DFT (r2SCAN) gives OsSn2 (space group Cmce) an incompressibility of 122 GPa.

r2SCAN+rVV10 predicts that a (114) slab of ordered Ga0.75Al0.25Sb0.5As0.5 (space group P-4m2) has an E_surf of 0.74 J/m^2.